Simulation summary

We ran r2SCAN meta-GGA on oxygen interstitial near the heterointerface of an amorphous HfO₂ film on amorphous Al₂O₃ (d = 5.1 Å from interface 2 into a-Al₂O₃, bonding: 2 O (q = +2), 3 Al (q = -2)) (remark: one site in one model; one charge is only metastable; the glass itself may hold the carrier; the defect moves or rebonds away from this site; its depth differs with its charge; the same calculation in HSE06 missed its lab check) and found that its transition level above valence band of amorphous HfO2 (+2/0) is -0.05 eV and its transition level above valence band of amorphous HfO2 (+1/0) is -0.26 eV. When interstitial O near the interface of amorphous HfO2 on amorphous SiO2 (4.0 Å into the amorphous SiO2 from interface 1, bonded to 2 O at charge +2, bonded to 3 Hf at charge -2) is calculated with TASK (remark: one site in one model; the defect moves or rebonds away from this site; not converged with the cell's size; its depth differs with its charge; the same calculation in HSE06 missed its lab check), the transition level above valence band of amorphous HfO2 (0/-2) is 0.67 eV.